Experiment gives CaZrO3 (Pnma) a bulk modulus of 154 GPa. With rigid-ion Morse (force field), we obtain for the calcium zirconium oxide CaZrO3 [Cm] a bulk modulus B of 107 GPa.